Computed values

When orthorhombic Cd2HgZnSe3S (space group Pmm2, no. 25) (ε_biax = +1.2% in the (001) plane) is calculated with HSE06, the theoretical energy band gap is 1.16 eV.
When rhombohedral In3Al4P7 (space group R3m, no. 160) (uniaxial [1-100] strain of +2.4%) is calculated with PET-OMAD-S (machine-learned potential), the mean atomic volume is 22.7 Å3/atom.
We ran PBEsol on BaFe2SbAs (space group I4mm) and found that its density of states N(E) averaged over approximately EF ± 0.2 eV is 0.779 states/eV per atom, its Voigt–Reuss–Hill shear modulus is 35.94 GPa, its Young's modulus (Voigt–Reuss–Hill average) is 92.80 GPa, its single-crystal elastic constant C11 is 136.6 GPa, its single-crystal elastic constant C12 is 46.93 GPa and its single-crystal elastic constant C13 is 62.96 GPa.
When B2 PtAl (space group Pm-3m, no. 221) is calculated with r2SCAN, the mean atomic volume is 14.4 Å3/atom.
We ran LDA on rhombohedral ZrSn3Te8 (space group R-3m, no. 166) and found that its density of states N(E) averaged over approximately EF ± 0.4 eV is 0.649 states/eV per atom.
We ran LDA on KLiTe (space group P63/mmc) and found that its wavenumber of the lowest-lying optical phonon at the Brillouin zone centre (negative if imaginary) is 57.89 cm^-1, its average ε∞ is 4.626, its n_avg (long-wavelength limit, mean over directions) is 2.151 and its linear birefringence (e-ray index minus o-ray index) is 0.008.
We ran PBEsol on tetragonal Mg5STe4 (space group I-4m2, no. 119) and found that its θD from elastic constants is 197.5 K.
When BaSrLaTaO6 (space group R3) is calculated with rSCAN (remark: doubtful: it includes the strain energy of another functional's geometry), the ΔE_mix vs. R-3 Ba2LaTaO6 and R-3 Sr2LaTaO6 is 5.645 meV per atom.
We ran PBEsol on triclinic SbAsN2O2 (space group P1, no. 1) and found that its highest zone-center phonon frequency of the computed cell is 913.0 cm^-1 and its ΔE_mix vs. Cc SbNO and Cc AsNO is -9.393 meV per atom.
When ScAgS2 (space group P3m1) is calculated with HISS+SOC, the wavenumber of the lowest-lying optical phonon at the Brillouin zone centre (negative if imaginary) is 43.76 cm^-1.
We ran HSE06+D3 on rhombohedral Sr2TeBr2 (space group R-3m, no. 166) (uniaxial [0001] strain of +0.75%) and found that its lattice parameter a is 4.643 Å, its length of lattice vector c is 30.43 Å, its density is 4.057 g cm⁻³, its average nearest-neighbour interatomic distance is 3.120 Å, its min. Te–1NN distance is 3.327 Å and its d_max from Te to its first coordination shell is 3.327 Å.
When orthorhombic Cr2Mn (space group Cmcm, no. 63) (ε_biax = +1.6% in the (010) plane) is calculated with r²SCAN+rVV10, the mean atomic volume is 11.2 Å3/atom.